Computed values

1. rutile lead dioxide: r2SCAN with spin-orbit coupling k-space separation of the Weyl nodes closest to the Fermi level (r2SCAN) 0.00 Å⁻¹